Calculated properties

Crystal  Case  Functional  Remark  e²qQ/h for ¹¹B [MHz]  Quadrupole asymmetry parameter  Integrated spin magnetization in the atom's Voronoi volume [electrons]  s-orbital spin population in the atom's PAW sphere [electrons]  Integrated p spin density inside the atomic PAW sphere [electrons]
zinc blende BN  H_i–C_N, charge -1, spin 1/2, about Cs symmetry, nucleus: B with 1 C at 1.56 Å and 3 N at 1.58 to 1.59 Å, 2.16 Å from the atom with the most spin  DFT-HSE06  this charge is never the stable one  -1.53  0.06  0.038  0.005  0.008